triclinic C36H34N4O4 (space group No. 2) | r2SCAN+rVV10 | distance to the next valence band 0.49 eV
tetragonal K3AuBr2 (space group No. 139) | r2SCAN+rVV10 | distance to the next valence band 0.88 eV
tetragonal Sc2SiO5 (space group No. 141) | DFT-r2SCAN | distance to the next valence band 0.00 eV
monoclinic RbLiGeBr4 (space group No. 11) | r2SCAN+rVV10 | distance to the next valence band 0.28 eV
PbAlSbO6 (space group P-31c) | DFT-r2SCAN | distance to the next valence band 0.00 eV
monoclinic C21H15FO2 (space group No. 4) | r2SCAN+rVV10 | distance to the next valence band 0.00 eV
hexagonal Ba3TaN3Cl2 (space group No. 185) | DFT-r2SCAN | distance to the next valence band 0.02 eV
tetragonal Cs2PbAt2Cl2 (space group No. 139) | r2SCAN+rVV10 | distance to the next valence band 0.41 eV
monoclinic NaZn(CO3)(OH) (space group No. 7) | DFT-r2SCAN | distance to the next valence band 0.31 eV
orthorhombic C6H8N4 (space group No. 33) | r2SCAN+rVV10 | distance to the next valence band 0.00 eV
smithite (AgAsS2) (space group C2/c) | DFT-r2SCAN | distance to the next valence band 0.00 eV
tetragonal CdSb2 (space group No. 98) | r2SCAN+rVV10 | distance to the next valence band 0.20 eV